At the DFT-HSE06 level, Tc replacing Hf in monoclinic HfO₂ (net magnetization 1 μB (q = +2), 2 μB (q = +1)) (remark: such energies were too low in their lab check) shows a vertical optical emission energy, conduction band to defect, charge +2 before capture of 3.70 eV and a vertical electron photoionization energy of the defect in charge state +1 of 5.61 eV.